DFT results

## first saddle point on the aqueous pathway for Si-Si bond cleavage in Si(SiH3)(OH)2-SiH3 (Si cluster model) by F⁻, 2 further explicit waters, etchant at 1 mol/L, associative path; at this point: Si-F forms
B3LYP-D4/C-PCM results
Si-Si distance (bond to the leaving group): 2.337 Å
magnitude of the imaginary frequency: 48 cm-1
Si-F distance (forming bond): 2.349 Å
angle between the forming bond and the bond to the leaving group: 73 degrees

## the gas-phase silylation Mo(CH2CHCH2)4 + Si2H6 → Mo(CH2CHCH2)3(SiH3) + SiH3CH2CHCH2
transition-state theory with Eckart tunneling on ωB97M-V//ωB97X-D3(BJ) results
remark: not checked against measurements; part of the path wasn't followed, so the barrier may be higher
log10 of the reaction probability per collision (100 °C, high-pressure limit): -32.1
log10 of the reaction probability per collision (200 °C, high-pressure limit): -26.5
log10 of the reaction probability per collision (300 °C, high-pressure limit): -22.8
log10 of the reaction probability per collision (400 °C, high-pressure limit): -20.3